Simulation summary

Formula; Space group; System; Theory; Result
Pt2Ag; P-3m1; -; MACE-MPA-0 (machine-learned potential); "Hill-averaged shear modulus GH 53.36 GPa; Young's modulus E in the Hill approximation 146.1 GPa; elastic stiffness constant C11 301.4 GPa; elastic stiffness constant C12 153.0 GPa; elastic stiffness constant C13 130.2 GPa; elastic stiffness constant C33 251.9 GPa"
Co2 Ge1 Si1 Zr1; Cmme, no. 67; periodic 2/2 multilayer; r2SCAN meta-GGA; density of states within about 0.4 eV of the Fermi energy 0.564 states/eV per atom
Al2 Co3 Ga2 Mn1; P4mm, no. 99; periodic 2/2 multilayer; DFT (PBEsol); "mass density 7.557 g/cm^3; mean NN distance 2.461 Å; a-axis length 2.805 Å; lattice constant c 11.88 Å; average distance from Ga to its 8 nearest neighbors 2.479 Å; average distance from Al to its 8 nearest neighbors 2.477 Å"
UAs2O6; C2/m; -; HSE06+D3(BJ); average volume per atom 14 Å³ per atom